r2SCAN shifted to the HSE06 gap predicts that monoclinic Rb<sub>2</sub>FePu<sub>3</sub>O<sub>12</sub> (space group C2/m) has a long-wavelength refractive index of 2.30, a high-frequency relative permittivity of 5.30, an index of refraction at 589 nm of 2.73, a birefringence in the long-wavelength limit of 0.149, a birefringence at 589 nm of 0.544 and a direct absorption edge (α = 1 μm⁻¹) of 2.16 eV. r2SCAN+rVV10 shifted to the HSE06 gap gives cubic lead disulfide (PbS<sub>2</sub>) (space group Pa-3) a long-wavelength refractive index of 2.87, a high-frequency relative permittivity of 8.26, an index of refraction at 589 nm of 3.58, a direct absorption edge (α = 1 μm⁻¹) of 1.84 eV, a computed E<sub>onset</sub> − E<sub>g</sub> of 0.42 eV and a direct absorption edge (α = 10 μm⁻¹) of 2.05 eV. r2SCAN shifted to the HSE06 gap predicts that hexagonal Gd(BF<sub>4</sub>)<sub>3</sub> (space group P6<sub>3</sub>/m) has a long-wavelength refractive index of 1.36, a high-frequency relative permittivity of 1.85, an index of refraction at 589 nm of 1.36, a birefringence in the long-wavelength limit of 0.001, a birefringence at 589 nm of 0.001 and a ν<sub>d</sub> of 160. r2SCAN+U shifted to the HSE06 gap predicts that CoFeO(BO<sub>3</sub>) warwickite has a long-wavelength refractive index of 2.04, a high-frequency relative permittivity of 4.15, an index of refraction at 589 nm of 2.14, a birefringence in the long-wavelength limit of 0.058, a birefringence at 589 nm of 0.067 and a direct absorption edge (α = 1 μm⁻¹) of 2.79 eV. r2SCAN+rVV10 shifted to the HSE06 gap gives tetragonal Cu<sub>2</sub>InGaTe<sub>4</sub> (space group I-4) a long-wavelength refractive index of 3.19, a high-frequency relative permittivity of 10.2, an index of refraction at 589 nm of 4.12, a birefringence in the long-wavelength limit of 0.047, a birefringence at 589 nm of 0.009 and a direct absorption edge (α = 1 μm⁻¹) of 1.25 eV. r2SCAN+rVV10 shifted to the HSE06 gap gives RbGaThBr6 (space group P-31c) a long-wavelength refractive index of 1.82, a high-frequency relative permittivity of 3.30, an index of refraction at 589 nm of 1.86, a birefringence in the long-wavelength limit of 0.054, a birefringence at 589 nm of 0.065 and a ν<sub>d</sub> of 24. r2SCAN+U shifted to the HSE06 gap predicts that trigonal TlInUCl<sub>6</sub> (space group P-31c) has a long-wavelength refractive index of 1.81, a high-frequency relative permittivity of 3.27, an index of refraction at 589 nm of 1.86, a birefringence in the long-wavelength limit of 0.064, a birefringence at 589 nm of 0.075 and a direct absorption edge (α = 1 μm⁻¹) of 3.38 eV. r2SCAN+rVV10 shifted to the HSE06 gap gives orthorhombic TlPbBr<sub>2</sub>Cl (space group Cmcm) a long-wavelength refractive index of 2.19, a high-frequency relative permittivity of 4.81, an index of refraction at 589 nm of 2.30, a birefringence in the long-wavelength limit of 0.115, a birefringence at 589 nm of 0.143 and a ν<sub>d</sub> of 15. r2SCAN shifted to the HSE06 gap predicts that monoclinic ThP<sub>2</sub>N<sub>4</sub> (space group C2) has a long-wavelength refractive index of 2.45, a high-frequency relative permittivity of 6.03, an index of refraction at 589 nm of 2.55, a birefringence in the long-wavelength limit of 0.126, a birefringence at 589 nm of 0.161 and a ν<sub>d</sub> of 19. r2SCAN shifted to the HSE06 gap with spin–orbit coupling gives Tl2HgThBr6 (space group R3) a long-wavelength refractive index of 1.97, a high-frequency relative permittivity of 3.88, an index of refraction at 589 nm of 2.05, a birefringence in the long-wavelength limit of 0.080, a birefringence at 589 nm of 0.103 and a ν<sub>d</sub> of 15. r2SCAN shifted to the HSE06 gap predicts that SrPdS2 (space group Cmcm) has a long-wavelength refractive index of 2.64, a high-frequency relative permittivity of 6.98, an index of refraction at 589 nm of 3.05, a birefringence in the long-wavelength limit of 0.424, a birefringence at 589 nm of 0.947 and a direct absorption edge (α = 1 μm⁻¹) of 1.73 eV. r2SCAN+rVV10 shifted to the HSE06 gap gives Rb2AgTaS4 (space group Fddd) a long-wavelength refractive index of 2.10, a high-frequency relative permittivity of 4.42, an index of refraction at 589 nm of 2.20, a birefringence in the long-wavelength limit of 0.110, a birefringence at 589 nm of 0.127 and a ν<sub>d</sub> of 14. r2SCAN shifted to the HSE06 gap predicts that trigonal BiScIrO<sub>6</sub> (space group P-31c) has a long-wavelength refractive index of 3.62, a high-frequency relative permittivity of 13.1, an index of refraction at 589 nm of 2.23, a birefringence in the long-wavelength limit of 0.117, a birefringence at 589 nm of 1.381 and a direct absorption edge (α = 1 μm⁻¹) of 0.71 eV. r2SCAN shifted to the HSE06 gap predicts that monoclinic monocalcium gallate (CaGa<sub>2</sub>O<sub>4</sub>) (space group P2<sub>1</sub>/c) has a long-wavelength refractive index of 1.76, a high-frequency relative permittivity of 3.08, an index of refraction at 589 nm of 1.78, a birefringence in the long-wavelength limit of 0.041, a birefringence at 589 nm of 0.043 and a ν<sub>d</sub> of 43. Experimentally, CaGa2O4 (phase not stated) has a refractive index of 1.751 (at 589 nm, least principal value). r2SCAN shifted to the HSE06 gap gives K3Ag2O4 (space group Cmcm) a long-wavelength refractive index of 2.06, a high-frequency relative permittivity of 4.23, an index of refraction at 589 nm of 3.39, a birefringence in the long-wavelength limit of 0.576, a birefringence at 589 nm of 2.882 and a direct absorption edge (α = 1 μm⁻¹) of 2.10 eV. r2SCAN shifted to the HSE06 gap gives rhombohedral BaCa<sub>2</sub>V<sub>2</sub>O<sub>8</sub> (space group R-3m) a long-wavelength refractive index of 2.00, a high-frequency relative permittivity of 3.99, an index of refraction at 589 nm of 2.04, a birefringence in the long-wavelength limit of 0.027, a birefringence at 589 nm of 0.029 and a ν<sub>d</sub> of 30. r2SCAN+rVV10 shifted to the HSE06 gap predicts that US2Cl2 (space group C2/m, #12) has a long-wavelength refractive index of 2.10, a high-frequency relative permittivity of 4.39, an index of refraction at 589 nm of 2.19, a birefringence in the long-wavelength limit of 0.133, a birefringence at 589 nm of 0.180 and a direct absorption edge (α = 1 μm⁻¹) of 2.67 eV. r2SCAN shifted to the HSE06 gap predicts that monoclinic silver yttrium double molybdate (YAgMo<sub>2</sub>O<sub>8</sub>) (space group C2/m) has a long-wavelength refractive index of 2.26, a high-frequency relative permittivity of 5.11, an index of refraction at 589 nm of 2.35, a birefringence in the long-wavelength limit of 0.093, a birefringence at 589 nm of 0.114 and a ν<sub>d</sub> of 20. r2SCAN+U shifted to the HSE06 gap predicts that BaCr4Sb2O12 (space group I4/m) has a long-wavelength refractive index of 1.99, a high-frequency relative permittivity of 3.94, an index of refraction at 589 nm of 2.02, a birefringence in the long-wavelength limit of 0.081, a birefringence at 589 nm of 0.087 and a ν<sub>d</sub> of 36. r2SCAN+rVV10 shifted to the HSE06 gap predicts that Tl4IBr3 (space group Cmmm) has a long-wavelength refractive index of 2.26, a high-frequency relative permittivity of 5.10, an index of refraction at 589 nm of 2.41, a birefringence in the long-wavelength limit of 0.003, a birefringence at 589 nm of 0.004 and a direct absorption edge (α = 1 μm⁻¹) of 2.76 eV. r2SCAN+rVV10 shifted to the HSE06 gap gives C (space group Immm) a long-wavelength refractive index of 2.52, a high-frequency relative permittivity of 6.37, an index of refraction at 589 nm of 3.05, a birefringence in the long-wavelength limit of 0.184, a birefringence at 589 nm of 0.779 and a direct absorption edge (α = 1 μm⁻¹) of 1.68 eV. When C (graphite, P63/mmc) is measured, the size of the birefringence is 0.5 (single crystal). When C (phase not stated) is measured, the refractive index is 2.42 (at 589 nm, 4-coordinate polymorph). When C (tetrahedrally coordinated) is measured, the electronic permittivity is 5.66. r2SCAN+U+rVV10 shifted to the HSE06 gap gives triclinic InTiSn<sub>2</sub>Cl<sub>8</sub> (space group P-1) a long-wavelength refractive index of 2.06, a high-frequency relative permittivity of 4.23, an index of refraction at 589 nm of 2.16, a birefringence in the long-wavelength limit of 0.125, a birefringence at 589 nm of 0.173 and a direct absorption edge (α = 1 μm⁻¹) of 2.80 eV. r2SCAN shifted to the HSE06 gap gives orthorhombic GdYO<sub>3</sub> (space group Pnma) a long-wavelength refractive index of 1.99, a high-frequency relative permittivity of 3.95, an index of refraction at 589 nm of 2.02, a birefringence in the long-wavelength limit of 0.051, a birefringence at 589 nm of 0.053 and a ν<sub>d</sub> of 40. r2SCAN shifted to the HSE06 gap gives cubic Fr<sub>2</sub>AgAlF<sub>6</sub> (space group Fm-3m) a long-wavelength refractive index of 1.59, a high-frequency relative permittivity of 2.53, an index of refraction at 589 nm of 1.60, a ν<sub>d</sub> of 80, a direct absorption edge (α = 1 μm⁻¹) of 6.75 eV and a computed E<sub>onset</sub> − E<sub>g</sub> of 1.22 eV.